First-principles data

compound; system; functional; remark; result
amorphous InGaZnO4 cooled from the melt at 270 K/ps; "O vacancy (charge +1; the missing O was bonded to 2 In and 1 Ga; nearest metals In at 1.1 Å, In at 2.4 Å, Ga at 2.9 Å, Ga at 3.3 Å and Zn at 3.7 Å)"; hybrid DFT (HSE06); "not checked against measurements; a learned potential made the glass; the structure isn't a minimum in HSE06"; E_q − ½(E_(q−1) + E_(q+1)) (> 0: charge state q never stable) 0.53 eV
Hf0.5Zr0.5O2:Y (Pca2₁, 6.25% cation-site substitution, 1.56% of O sites vacant for charge balance); (001) film at +1% biaxial strain, one quasi-random Hf15Zr15Y2O63 cell, single domain, axis 1 the long one and 3 along the polarization as counted from fluorite; DFT-LDA; not checked against measurements; clamped-film piezoelectric coefficient d33,f along the film normal -4.87 pm/V
non-crystalline In–Ga–Zn oxide with [In]:[Ga]:[Zn] = 1:3:2; "Ga atom (neighbours O at 1.81, 1.82, 1.89 and 1.93 Å; nearest metal Ga at 2.98 Å; 4.7 Å from the defect) at an O vacancy (charge +1; the missing O was bonded to 2 Ga and 1 Zn; nearest metals Ga at 1.8 Å, Ga at 1.9 Å, Zn at 2.7 Å, Ga at 3.5 Å and Zn at 3.6 Å)"; LAK on r2SCAN geometries; "a learned potential made the glass; this form is never the stable one in HSE06"; "N_s↑ − N_s↓ in the atom's PAW sphere 0.001 electrons; p spin population ρ_p inside the atom's PAW sphere 0.002 electrons; local d spin magnetization in the PAW sphere 0.001 electrons"
nitrogen-on-oxygen substitutional defect in amorphous indium-gallium-zinc oxide (In:Ga:Zn molar ratio of 1:1:4); at an O site originally bonded to Zn at 1.90 Å, Zn at 1.91 Å, In at 2.07 Å; DD-PBE0; "a learned potential made the glass; not checked against measurements, and a related check on crystals missed; a single hole may be bound too weakly; one site in one model; may include the glass's own relaxation; includes a lasting rearrangement of the glass"; effective electron correlation energy (U) 0.55 eV